Calculated properties

ωB97M-V/SMD//B3LYP-D4 with no outer waters run on aqueous [TeO2F4]²⁻, octahedral, singlet finished: Wiberg bond index (WBI) between Te and F = 0.40, WBI(Te–O_oxo) = 0.98